First-principles data

1. cubic yttrium sesquioxide in Ia-3, Ag_Y defect, at the 8a Wyckoff position with 6 O nearest neighbours, average distance 2.28 Å: DFT-HSE06 nearest-neighbor Ag-O distance (charge state -2) 2.49 Å, silver displacement from the lattice site in the -2 charge state 0.08 Å
2. aqueous species Sb(C6H4O2)(OH)2⁻, seesaw, singlet, ligand bound by 2 phenolic O; ligand, in any protonation state: catecholate: ωB97M-V/SMD//B3LYP-D4 with 12 explicit outer waters summed IAO partial charge of the outer waters -0.42 e
3. bare Ru(0001) versus methylated amorphous SiO2 (a model of SiOCH), with 2.8 Si-CH3 and 1.4 OH per nm², initial uptake of bis(ethylcyclopentadienyl)ruthenium after the inhibitor 1,3-dimethylimidazol-2-ylidene (100 Pa; a layer with a one-molecule gap in each cell wherever it stays), precursor gas at 10 Pa: transition-state theory on optB88-vdW//r2SCAN+rVV10 (no better than guessing on published processes) (remark: r2SCAN+rVV10 missed its lab check on sticking probabilities; first steps on ideal surfaces, not a film's selectivity; one patch of a glass that a learned potential made; the limits are for a further step that takes 1 s or no time; the slab may have a lower form; this approach missed its lab check on selectivity; uptake on Ru(0001) is rough; uptake on SiOCH may be too high) lower bound on the orders of magnitude by which uptake is faster on Ru(0001) than on SiOCH at 150 °C 9.9, upper limit of the common logarithm of the uptake rate on Ru(0001) divided by that on SiOCH, 150 °C 13.6
4. sapphire (aluminum(III) oxide), P_Al defect, charge -4, atom: Al with 3 O at 1.79 to 1.80 Å and 1 P at 2.23 Å, 2.2 Å from the defect: HSE06 ΔSCF on r2SCAN geometries (remark: such values missed their lab check, which had only other elements) Al 2p core-level binding energy shift from the defect-free crystal -2.35 eV
5. amorphous In-Ga-Zn-O (In:Ga:Zn = 1:3:2), O atom (bonded to 2 Ga and 1 Zn; 3.54 Å from the defect) at interstitial H (charge +1; as a hydroxyl; nearest metals Ga at 2.5 Å, Zn at 2.6 Å, Zn at 2.6 Å, Zn at 2.7 Å and Zn at 2.7 Å): HSE06 on r2SCAN geometries (remark: such values missed their lab check; a learned potential made the glass) ¹⁷O quadrupole coupling constant (C_Q) 5.23 MHz
6. low-density a-InGaZnO4 model with ρ = 5.24 g·cm⁻³, O atom (bonded to 2 In and 2 Ga; 3.19 Å from the defect) at an O vacancy (charge +2; the missing O was bonded to 2 In and 2 Zn; nearest metals Zn at 2.3 Å, Zn at 3.1 Å, In at 3.1 Å and In at 3.2 Å): HSE06 on r2SCAN geometries (remark: such values missed their lab check; a learned potential made the glass) ¹⁷O quadrupole coupling constant (C_Q) 2.75 MHz
7. B2H6 adsorption on Ge(100)-2×1 with a single Cl on each atom of every dimer, molecular adsorbate, areal density 0.78 nm⁻²: r2SCAN+rVV10 net QTAIM charge of the adsorbate 0.00 e, vacuum energy level shift on adsorption -0.02 eV
8. gas-phase ion-pair formation e⁻ + MoCl5(NHMe2) → MoCl4(NHMe2)⁺ + Cl⁻ + e⁻: ωB97M-V//ωB97X-D3(BJ) (remark: not checked against measurements) thermochemical threshold at 0 K 6.37 eV
9. amorphous phase of Ta2O5, one H2O molecule, lowest-energy site in one cell, centered 2.3 Å from the nearest atom of the pristine glass, shortest contact H–O 1.75 Å: PBE0-D3(BJ) on r2SCAN+rVV10 geometries (remark: not checked against measurements; a learned potential made the glass; for the intact gas, which may also react with the glass) energy of solution from the gas phase (negative if energetically favourable) -1.12 eV
10. aqueous cleavage of the Si-Si bond of Si(BH3⁻)(SiH3)(OH)-SiH3 (a cluster model of silicon with boron) by F⁻, microsolvated by 3 additional H2O, c(etchant) = 1 mol/L, direct path without an adduct: PBE0-D3(BJ)/SMD//B3LYP-D4 (remark: this method missed its lab check; continuum solvation is poor at so high a charge) Gibbs free energy of the reactant complex relative to the separated reactants at 25 °C 23.0 kJ mol⁻¹, free energy of TS1 (forming Si-F, breaking Si-Si) relative to isolated reactants at 25 °C 91.5 kJ mol⁻¹, Gibbs free energy of the intermediate (bond cleaved, new group on the central atom) relative to the separated reactants at 25 °C 60.0 kJ mol⁻¹, relative free energy of the second transition structure (H transfer) at 25 °C, with the sum of the isolated reactants set to zero 65.2 kJ mol⁻¹, ΔGPC relative to isolated reactants (T = 25 °C) -18.4 kJ mol⁻¹
11. aqueous Si(OSiH3)(NH2)2-NHSiH3 + HF + H3O⁺ reaction (Si–N cleavage, silicon oxynitride cluster model), 3 additional explicit water molecules, 1 M preassociated etchant, associative pathway: LC-ωPBE-D3(BJ)/SMD//B3LYP-D4 (remark: this method missed its lab check) Gibbs free energy of the reactant complex relative to the separated reactants at 25 °C -20.0 kJ mol⁻¹, G_rel of the Si–F bond-forming, H-transfer transition state TS1 (25 °C, zero at separated reactants) -2.6 kJ mol⁻¹, free energy of intermediate 1 (adduct) at 25 °C with respect to the separated reactants -41.6 kJ mol⁻¹, Gibbs free energy change from the separated reactants to the second intermediate, an adduct, at 25 °C -91.0 kJ mol⁻¹, ΔG(TS3, Si–O formation) vs. separated reactants at 25 °C -69.9 kJ mol⁻¹, ΔG(separated reactants → adduct IM3) at 25 °C -93.6 kJ mol⁻¹
12. hexagonal cobalt metal (Co) in P63/mmc, (11-26) surface, off-cut from (0001), not reconstructed: LDA on rescaled PBEsol geometries (remark: not checked against measurements) electron work function 4.71 eV [experiment: Co (phase not stated): work function = 5 eV (typical literature value)]
13. 4H-carborundum, Na_Si defect, 4H polytype, quasi-cubic Si site, charge q = 0, spin moment 3 μB, defect density 1 × 10²⁰ cm⁻³: HSE06 (partly with r2SCAN force constants) + T-matrix and Boltzmann transport (remark: the same calculation in r2SCAN missed its lab check; leaves out scattering by the defect's spin or reorientation; the change in the bonds probably reaches beyond the atoms calculated; from a small supercell, whose images affect the defect strongly) κ_lat perpendicular to c at 300 K 192 W m⁻¹ K⁻¹, lattice thermal conductivity along the c axis at 300 K 167 W m⁻¹ K⁻¹
14. *AlH2(CH3) → *AlH(CH3) + *H on the Al/Sc-terminated Al3Sc(111) facet: RPBE//rev-vdW-DF2 (remark: this method puts whole depositions too far uphill) energy change of the surface reaction, each species adsorbed on its own -0.37 eV
15. orthorhombic silicon carbodiimide nitride (Si2CN4) in Aea2, Mg_Si defect: DFT-r2SCAN unpaired electron count at charge -1 1, unpaired electron count at charge -2 0.0
16. the reaction BH2OH* → BH2* + OH* on Mo(111): harmonic transition-state theory on RPBE//rev-vdW-DF2 log₁₀ of the forward rate constant kf (s⁻¹) at 200 °C 10.7, log₁₀ of the forward rate constant kf (s⁻¹) at 300 °C 11.1, log₁₀ of the forward rate constant kf (s⁻¹) at 400 °C 11.5, log10 of the reverse rate coefficient in s⁻¹ per surface site at 300 °C, for unit coverages of the reacting species 5.8, log10 of the fraction of gas-phase collisions with the surface that lead to reaction at 300 °C 0.0
17. an isolated pair of neutral F and Br atoms, lowest electronic state found, head-on collision, by centre-of-mass energy: scalar-relativistic r2SCAN (remark: not checked against measurements) internuclear separation at closest approach for E = 1000 eV 0.4297 Å, internuclear separation at closest approach for E = 3000 eV 0.2806 Å
18. EtCp adsorbed on Ir(111): r2SCAN+rVV10//rev-vdW-DF2 (remark: the same calculation in rev-vdW-DF2 missed its lab check) formation energy referenced to gas-phase CH4 and H2 5.16 eV
19. SiH2Cl2 on Si-terminated HfSi(210) (b < c < a setting): RPBE//rev-vdW-DF2 (remark: the same calculation in rev-vdW-DF2 missed its lab check on binding energies) Gibbs adsorption energy within the harmonic approximation at 200 °C and 10 Pa 0.61 eV, Gibbs adsorption energy within the harmonic approximation at 300 °C and 10 Pa 0.87 eV, Gibbs adsorption energy within the harmonic approximation at 400 °C and 10 Pa 1.12 eV
20. zinc-blende cadmium monosulfide in F-43m, Cr_Cd defect, Δμi = 0 for all elements, relative to the elemental phases: DFT-HSE06 (remark: a hybrid suits this metal reservoir poorly; not checked against measurements) E_form (EF at midgap) 0.18 eV, most stable charge state with the Fermi level at midgap 0.00 e, defect formation energy at the valence band maximum (q = +2) -0.72 eV, defect formation energy at the valence band maximum (q = +1) -0.67 eV, defect formation energy at the valence band maximum (q = 0) 0.18 eV
21. the third transition state in the aqueous cleavage of the Si-O bond of Si(OH)F2-OH by F⁻, 3 further explicit waters, etchant at 1 mol/L, associative path; at this point: 2 H transfers: B3LYP-D4/C-PCM internuclear distance of the scissile Si–O bond to the leaving group 1.833 Å, unsigned wavenumber of the imaginary mode 1254 cm^-1
22. Cu in Fm-3m, free-standing 1.07 nm thick (100) film, 6 atomic layers, with 7.8 O atoms/nm² adsorbed in an ordered layer on the top face, 300 K, current along [001]: PBEsol on rescaled r2SCAN geometries (remark: not checked against measurements) ballistic-limit G/W 11.3 G₀/nm, Sharvin conductance per unit cross section GSh/A 0.817 ×10¹⁵ S/m², ballistic conductance per unit area relative to bulk 0.731, relative conductivity σ/σ_bulk (constant-τ approximation, same τ for both) 0.599, ballistic conductance normalised by that of the bare film for the same transport direction 0.800
23. amorphous In-Ga-Zn oxide (In:Ga:Zn = 3:1:2), O atom (bonded to 2 In and 1 Ga; 3.79 Å from the defect) at an O vacancy holding two H (charge 0; as two H on metals; the missing O was bonded to 2 In and 1 Ga; nearest metals Ga at 1.8 Å, In at 2.1 Å, In at 2.4 Å, Ga at 3.4 Å and Zn at 3.5 Å): DFT-r2SCAN (remark: such values missed their lab check; a learned potential made the glass; the sign means little, as η is near 1) ¹⁷O quadrupole coupling constant (C_Q) -5.23 MHz, EFG tensor asymmetry 0.97
24. an isolated pair of neutral Al and Ta atoms, lowest electronic state found, spin-unrestricted: scalar-relativistic Hartree-Fock (remark: unlike r2SCAN's) net unpaired electron count at an internuclear distance of 0.9 Å 4, net unpaired electron count at an internuclear distance of 1 Å 6, net unpaired electron count at an internuclear distance of 1.1 Å 4, net unpaired electron count at an internuclear distance of 1.8 Å 6, net unpaired electron count at an internuclear distance of 2 Å 6
25. hydrogenated amorphous carbon (a-C:H) with 36% H (modelled as C96H54), one HF molecule, at one cell's bottleneck, in a ring of 21 C atoms, centred 1.37 Å from the nearest atom of the undisturbed glass, closest contact H to H 1.56 Å: transition-state theory on r2SCAN+rVV10 (remark: not checked against measurements; the glass is a bond-switching model; uncertain by an order of magnitude or more; a real film may be far more permeable) log10 permeability coefficient (mol m⁻¹ s⁻¹ Pa⁻¹) for that cell at 200 °C, dilute gas -21.0, log10 permeability coefficient (mol m⁻¹ s⁻¹ Pa⁻¹) for that cell at 400 °C, dilute gas -19.1
26. otherwise hydrogen-terminated Si(110) surface, band of the twist of SiH2 bonded to two Si (mixed with the rock of SiH3 bonded to Si; one mode per cell) at the reacting site after the step Si2H6(g) → Si2H5* + H* (at two bonded surface atoms (bare Si and bare Si)), supercell cross-section 1.3 nm²: rev-vdW-DF2 (remark: not checked against measurements; the product may have lower forms) infrared intensity I⊥ (per cell, field perpendicular to the surface plane) 2.5 km/mol
27. reaction SiCl2N(CH3)2* → N(CH3)2* + SiCl2* on Ni-terminated δ-Ni2Si(100) (axes b < a < c): optB88-vdW//rev-vdW-DF2 (remark: not checked against measurements) energy change of the surface reaction, each species adsorbed on its own 0.43 eV
28. CH2C(CH)O adsorbed on Ni(111): RPBE//rev-vdW-DF2 (remark: the same calculation in rev-vdW-DF2 missed its lab check) E_f [CH4(g)/H2O(g)/H2(g) reference] 5.24 eV
29. CH2CNH adsorbed on Si-terminated IrSi(011) (axes b < a < c): rev-vdW-DF2 shortest C–Si bond length between adsorbate and surface 2.03 Å, shortest C–Ir bond length between adsorbate and surface 2.04 Å, shortest N–Si bond length between adsorbate and surface 1.82 Å, d_C–H of the adsorbed species 1.10 Å, carbon–carbon bond length in the adsorbate 1.46 Å, d_C–N of the adsorbed species 1.34 Å
30. gaseous GaBr2, name: gallium dibromide: ωB97X-D3(BJ) harmonic wavenumber of normal mode 1 of 3 in order of increasing frequency 80 cm^-1, harmonic wavenumber of normal mode 2 of 3 in order of increasing frequency 267 cm^-1, harmonic wavenumber of normal mode 3 of 3 in order of increasing frequency 329 cm^-1
31. SiHF2-H + HO2⁻ reaction (Si–H oxidation in water), explicit solvation by 3 extra waters, 1 molar etchant, oxidation in more than one elementary step: DLPNO-CCSD(T)/CBS//B3LYP-D4 plus ωB97M-V/SMD solvation (remark: this method missed its lab check; in ωB97M-V/SMD it lies below a neighboring minimum, so is no barrier from that side) ΔG‡ of TS2 (2 H transfers) measured from the separated reactants at 25 °C 14.7 kJ mol⁻¹
32. dissociation of adsorbed Al(C2H5)Cl2 into adsorbed AlCl2 and C2H5 on the Al-terminated RuAl(100) surface: harmonic transition-state theory on RPBE//rev-vdW-DF2 log₁₀ of the forward rate constant kf (s⁻¹) at 200 °C 0.8, log₁₀ of the forward rate constant kf (s⁻¹) at 300 °C 2.8, log₁₀ of the forward rate constant kf (s⁻¹) at 400 °C 4.2, log10 of the reverse rate coefficient in s⁻¹ per surface site at 300 °C, for unit coverages of the reacting species 6.8, log10 of the fraction of gas-phase collisions with the surface that lead to reaction at 300 °C -4.3